DFT results

| Compound | System | Theory | Remark | Oxygen-17 quadrupolar coupling C_Q [MHz] |
|---|---|---|---|---|
| InGaZnO4 in the amorphous state | O atom (bonded to 1 In, 1 Ga and 2 Zn; 3.21 Å from the defect) at interstitial H (charge -1; as a hydroxyl; nearest metals Zn at 2.6 Å, Zn at 2.7 Å, In at 2.7 Å, In at 2.9 Å and Zn at 3.4 Å) | LAK on r2SCAN geometries | such values missed their lab check; a learned potential made the glass; it may ionize in a larger cell; metals trap two of the electrons, and in HSE06 such forms are almost never as stable as charge +1 | 3.29 |